Calculated properties

RPBE//rev-vdW-DF2 gives Br loss from SiBr2Cl* to give SiBrCl* and Br* on Si-terminated C49-TiSi2(021) (a axis shortest, b axis longest) (remark: not checked against measurements) a surface reaction energy ΔE, each adsorbate in its own cell of -0.62 eV. r²SCAN+rVV10 predicts that the reaction P (adatom) + As (top layer) → P (top layer) + As (adatom) (an adatom's exchange into the top layer) on AlAs(110) clean surface (1.36 nm² slab cell) (remark: not checked against measurements) has an energy change of the reaction of -0.03 eV and a reaction energy to the product at the most stable site found of -0.21 eV. optB88-vdW//r²SCAN+rVV10 predicts that the reaction iPrOH → OiPr* + H* (by O-H scission; iPrOH = isopropanol) on bare Ru(0001) (1.01 nm² cell) (remark: not checked against measurements) has a reaction energy before product desorption, relative to the separated reactants of -1.68 eV. RPBE//rev-vdW-DF2 gives the reaction MoO(PhEt)* → Mo(PhEt)* + O* on Mo(111) (PhEt: ethylbenzene) (remark: this method puts whole depositions too far uphill) a surface reaction energy ΔE, each adsorbate in its own cell of -0.28 eV. rev-vdW-DF2 predicts that Al(CH3CH(CH2)CH3)2I* dissociation to Al(CH3CH(CH2)CH3)I* + CH3CH(CH2)CH3* on the Al/Sc termination of Al3Sc(111) (remark: this method puts whole depositions too far uphill; an adsorbate has partly split) has a surface reaction energy ΔE, each adsorbate in its own cell of -0.03 eV. HSE06-D3(BJ)//r²SCAN+rVV10 predicts that the reaction [C4H9S]* + Ru(tmm)(CO)3 → [C4H9S]Ru(tmm)(CO)2* + CO (Ru(tmm)(CO)3 = tricarbonyl(trimethylenemethane)ruthenium) at a full inhibitor layer of butanethiol (bound by BuSH + OH* → C4H9S* + H2O; 3.1 per nm²), less one molecule per cell, on amorphous Ta2O5 with 4.7 OH per 100 Å² of surface (lateral cell area: 1.27 nm²) (remark: not checked against measurements; one patch of a glass that a learned potential made; the slab has a lower form) has a reaction energy before product desorption, relative to the separated reactants of 0.53 eV and a ΔE, separated reactants → separated products of 0.69 eV. optB88-vdW//rev-vdW-DF2 predicts that the reaction SiBr2CH3* → CH3* + SiBr2* on Si-terminated tetragonal WSi2(112) (remark: not checked against measurements) has a surface reaction energy ΔE, each adsorbate in its own cell of -0.19 eV. RPBE//rev-vdW-DF2 gives the reaction CH3C* + O* → CH2C* + OH* on Ir(211) (remark: not checked against measurements) a surface reaction energy ΔE, each adsorbate in its own cell of 0.24 eV. optB88-vdW//r²SCAN+rVV10 gives the reaction O-H* + HfCp2Cl2 → O-Hf(C5H5)Cl2* + CpH (HfCp2Cl2 = dichlorobis(cyclopentadienyl)hafnium) at a full inhibitor layer of bis(dimethylamino)dimethylsilane (bound by SiMe2(NMe2)2 + H* → SiC4H12N* + C2H7N; 1.7 per nm²), less one molecule per cell, on amorphous HfO2 with 6.7 OH per nm² (1.19 nm² cell) (remark: not checked against measurements; one patch of a glass that a learned potential made) a reaction energy before product desorption, relative to the separated reactants of -1.62 eV and a ΔE, separated reactants → separated products of -0.84 eV. RPBE//rev-vdW-DF2 gives the reaction AlBrI3* → AlBrI2* + I* on Al-terminated γ-TiAl(110) (remark: this method puts whole depositions too far uphill) a surface reaction energy ΔE, each adsorbate in its own cell of -1.09 eV. RPBE//r²SCAN+rVV10 predicts that the reaction Hacac → acac* + H* (by O-H scission, with the H going to the surface's N; Hacac = acetylacetone (enol)) on clean (100)-oriented TiN surface (lateral cell area: 1.16 nm²) (remark: not checked against measurements) has a reaction energy before product desorption, relative to the separated reactants of 0.34 eV. RPBE//r²SCAN+rVV10 gives the reaction Ga (second layer) + Si (top layer) → Ga (top layer) + Si (second layer) (direct exchange between the top two layers; the two bonded atoms swap places directly, with no adatom or vacancy to help) on bare Si(001)-(2×1) surface, biaxial strain −1.5% (2.29 nm² slab cell) (remark: not checked against measurements) an energy change of the reaction of -0.56 eV and a reaction energy to the product at the most stable site found of -0.65 eV. r²SCAN+rVV10 gives the reaction P=O + HF → P(F)-OH of one molecule with one P=O bond in borophosphosilicate glass with three B and two P to 14 Si (modelled as Si28B6P4O75) (at one 1.45 Å bond picked as typical, with the attacked P bonded to O at 1.45, O at 1.54, O at 1.57 and O at 1.60 Å, and the double bond's O to 1 P) (remark: this method missed its lab check on reaction energies; the glass is a bond-switching model) an E(product) − E(empty glass) − E(free molecule) of -0.22 eV. rev-vdW-DF2//r²SCAN+rVV10 gives the reaction [C5HF6O2]* + HfCp(NMe2)3 → NMe2* + [C5HF6O2]Hf(C5H5)(NMe2)2 (HfCp(NMe2)3 = (cyclopentadienyl)tris(dimethylamido)hafnium) at a full inhibitor layer of hexafluoroacetylacetone (enol) (bound by Hhfac + NH2* → C5HO2F6* + NH3; 1.7 per nm²) on amorphous Si3N4 with 4.3×10¹⁴ cm⁻² NH2 and 4.3×10¹⁴ cm⁻² NH (lateral cell area: 1.16 nm²) (remark: not checked against measurements; its edge-sharing tetrahedra may be unusually reactive; one patch of a glass that a learned potential made; the slab has a lower form) a reaction energy before product desorption, relative to the separated reactants of -0.74 eV and a ΔE, separated reactants → separated products of -0.71 eV. rev-vdW-DF2 gives the reaction CH2CCH* → CH2C* + CH* on Al/Rh-terminated RhAl(110) (remark: not checked against measurements) a surface reaction energy ΔE, each adsorbate in its own cell of 1.12 eV. r²SCAN+rVV10 gives the reaction O-AlMe2* + H2O → O-AlMe(OH)* + CH4 (co-reactant's ligand exchange; following O-H* + AlMe3 → O-AlMe2* + CH4; the grafted Al is bonded to one O and one OH of the surface) on amorphous InGaZnO4 with 6.9 OH per nm² (1.16 nm² cell) (remark: not checked against measurements; one patch of a glass that a learned potential made; other bonds change too) an energy of reaction between isolated reactants and isolated products of -0.91 eV, a ΔE_rxn from the separated reactants to the adsorbed products, prior to desorption of -1.08 eV and an energy of desorption of the gaseous product of 0.17 eV. r²SCAN+rVV10 predicts that the reaction SiH2* → SiH* + H* (decomposition of an adsorbed fragment; the group's H moves to a surface Si atom that is bonded to its site) bridging neighbouring atoms of two dimers in one row (Si and Ge) on otherwise clean Si(001)-2×1 (2.36 nm² cell) (remark: not checked against measurements) has a reaction energy to the product at the most stable site found of -0.45 eV. HSE06-D3(BJ)//r²SCAN+rVV10 gives the reaction SiH3* → SiH2* + H* (decomposition of an adsorbed fragment; the group's H moves to a surface Si atom that is three or more bonds from its site, and its Si atom bonds to a surface Si atom that is two bonds from its site) at the two atoms of one dimer (Si-SiH3 and Si-H) on clean Si(001)-(2×1) apart from the reaction site (2.36 nm² slab cell) (remark: not checked against measurements; a bare dimer is flat rather than buckled in some state) an energy change of the reaction of -0.58 eV and a reaction energy to the product at the most stable site found of -0.84 eV. r²SCAN+rVV10//rev-vdW-DF2 predicts that the fragmentation of adsorbed CHNH into CH and NH adspecies on Al-terminated Al3Ta(110) (remark: not checked against measurements) has a surface reaction energy ΔE, each adsorbate in its own cell of -0.99 eV. rev-vdW-DF2 predicts that the reaction SiClOCH3* → CH3O* + SiCl* on Si-terminated TaSi2(10-12) (remark: not checked against measurements) has a surface reaction energy ΔE, each adsorbate in its own cell of -0.47 eV. r²SCAN+rVV10//rev-vdW-DF2 predicts that H loss from adsorbed Si2H6 to give SiH3SiH2* and H* on the Ni/Si termination of NiSi(111) in the presence of preadsorbed Si (2.6 atoms nm⁻²) (simulation cell of 1.16 nm² in the surface plane) (remark: not checked against measurements) has a surface reaction energy ΔE, each adsorbate in its own cell of -0.96 eV. RPBE//rev-vdW-DF2 gives the reaction Co(CO)2(NO)* → Co(CO)(NO)* + CO* on Co(0001) (remark: this method puts whole depositions too far uphill; a ligand is bound by another atom than usual) a surface reaction energy ΔE, each adsorbate in its own cell of 0.39 eV. r²SCAN+rVV10 gives the etch step *Zr + *OH + HF(g) → *Zr-F + H2O(g) (HF turning OH into H2O; once the site has reacted with 1 HF) on clean (-111)-oriented slab of monoclinic ZrO2 (lateral cell area of 1.33 nm²) (remark: not checked against measurements) an E_rxn, isolated reactants to isolated products of -0.46 eV, a ΔE_rxn (separated reactants → adsorbed products, before desorption) of -1.23 eV and a ΔE_des of the gaseous product of 0.77 eV. RPBE//rev-vdW-DF2 gives the elementary reaction *Al(Me-amd)(CH3)2 → *Al(Me-amd)(CH3) + *CH3 on CoAl(110) (Al/Co termination) (Me-amd: N,N'-dimethylacetamidinate) (remark: this method puts whole depositions too far uphill; a bond is so stretched that an adsorbate may be little more than its pieces) a surface reaction energy ΔE, each adsorbate in its own cell of -0.47 eV. r²SCAN+rVV10 predicts that the reaction Si-O + H2 → Si-H + H-O of one molecule with one Si-O bond in Si2N2O (amorphous) (one site selected for low final-state energy, d(Si–O) = 1.68 Å, ∠Si–O–Si = 89°, attacked Si with 3 O and 1 N neighbors, leaving O with 2 Si) (remark: this method missed its lab check on reaction energies; a learned potential made the glass; other bonds change too) has an E(product) − E(empty glass) − E(free molecule) of -0.08 eV. RPBE//rev-vdW-DF2 gives AlF2(a) → AlF(a) + F(a) on the Al-terminated (100) face of RuAl (remark: this method puts whole depositions too far uphill) a surface reaction energy ΔE, each adsorbate in its own cell of 0.26 eV. r²SCAN+rVV10//rev-vdW-DF2 predicts that the reaction SiF3CH3* → CH3* + SiF3* on Si-terminated MnP-type RhSi(011) (axes b < a < c) (remark: not checked against measurements) has a surface reaction energy ΔE, each adsorbate in its own cell of -0.93 eV. RPBE//rev-vdW-DF2 gives the reaction CH3CHCHC* → CH2CHCHC* + H* on Si-terminated ZrSi2(021) (axes c < a < b) (remark: not checked against measurements) a surface reaction energy ΔE, each adsorbate in its own cell of -0.14 eV. rev-vdW-DF2 gives the reaction CH3NC(CH3)NCH* + O* → CH3NC(CH3)NC* + OH* on Ni(111) (remark: not checked against measurements) a surface reaction energy ΔE, each adsorbate in its own cell of -0.16 eV. PBE0-D3(BJ) on r²SCAN+rVV10 geometries predicts that the reaction Si-Si + HF → Si-F + H-Si of one molecule with one Si-Si bond in hydrogenated silicon-rich silicon nitride (SRN, a-SiN:H, H atomic fraction 13%) represented by Si52N56H16 (at one 2.56 Å bond picked for a low transition state, with the attacked Si bonded to 1 H, 2 N and 1 Si, and the leaving Si to 1 N and 3 Si at angles of 89°, 118° and 126° to the bond) (remark: the same calculation in r2SCAN+rVV10 missed its lab check on reaction energies; the glass is a bond-switching model) has an E(product) − E(empty glass) − E(free molecule) of -1.04 eV. rev-vdW-DF2//r²SCAN+rVV10 predicts that the reaction C2H5* → H* + C2H4(g) (β-hydride elimination; the group's β H atom goes to a surface P atom that is bonded to its site) at two bonded surface atoms (In-C2H5 and bare P) on otherwise adsorbate-free InP(110) surface (1.47 nm² slab cell) (remark: not checked against measurements; the reference surface relaxed to a lower form) has a reaction energy including product desorption of 0.58 eV, a reaction energy to the adsorbed products, before desorption of 0.51 eV and an energy of desorption of the gaseous product of 0.06 eV. RPBE//r²SCAN+rVV10 gives the reaction Mo(NMe2)4 → C8H23MoN4* + H* (by C-H scission; Mo(NMe2)4 = tetrakis(dimethylamido)molybdenum) on bare Pt(111) (1.07 nm² cell) (remark: not checked against measurements; its electronic state is in doubt) a reaction energy before product desorption, relative to the separated reactants of 0.03 eV.